DFT results

At the r2SCAN level, NaV₂H₆ (P4/mmm) shows a largest local moment of 1.59 μ_B, a volume magnetization μ_0M of 0.00 T, a magnitude of the spin polarization at the Fermi level of 0.0 % and an E(lowest non-FM order) − E(FM) of -91 meV per magnetic atom.
According to r2SCAN, NaCuPt2O6 (Cmmm) has a largest local moment of 0.49 μ_B, a volume magnetization μ_0M of 0.00 T, a magnitude of the spin polarization at the Fermi level of 0.0 % and an E(lowest non-FM order) − E(FM) of -8 meV per magnetic atom.
According to r²SCAN+U, BaMn5O6 (C2) has a largest local moment of 4.00 μ_B, a volume magnetization μ_0M of 0.00 T and an E(lowest non-FM order) − E(FM) of -134 meV per magnetic atom.
According to PBE, LaCrSb₂ (P4/nmm) has a largest local moment of 3.38 μ_B, a volume magnetization μ_0M of 0.00 T, a magnitude of the spin polarization at the Fermi level of 0.0 % and an E(lowest non-FM order) − E(FM) of -368 meV per magnetic atom.